r2SCAN meta-GGA gives Al on Si's site next to Sn on Si's site in diamond cubic Si (space group Fd-3m) (in its lowest form at each charge) (remark: the pair may not be bound) a trap level E_t − E_v (0/-) of 0.08 eV, a pressure coefficient of the (0/-1) transition level relative to the valence band maximum of -1 meV/GPa and a pressure dependence of the (0/-1) level depth below E_C, d(E_C − E_T)/dP of -17 meV/GPa.

r2SCAN with HSE06 band edges + a polaron self-interaction correction gives a Mg dopant on an In site (Mg_In) in ZnInGaO4 (space group R3m) (remark: may be too deep; a charge may not be stable; the host's gap may be too narrow; the carriers probably lie mostly on the host's atoms; this method missed its lab check) a trap level E_t − E_v (0/-) of 0.61 eV and a trap depth E_c − E_t (0/-) of 2.42 eV.

r2SCAN meta-GGA predicts that a substitutional Be impurity (Be_C) in C (space group Fd-3m) (total spin moment of 2 μB in the 0 charge state and 1 μB in the -1 charge state) (remark: the spin is unsure; this method missed its lab check) has a trap level E_t − E_v (0/-) of 0.73 eV and a trap depth E_c − E_t (0/-) of 3.63 eV.

HSE06 hybrid DFT gives a N-on-Si antisite (N_Si) in β-Si3N4 (μ_tot(q = 0) = 1 μB, μ_tot(q = -1) = 0 μB, q = 0 in a metastable atomic configuration) a trap level E_t − E_v (0/-) of 1.69 eV and a trap depth E_c − E_t (0/-) of 4.08 eV.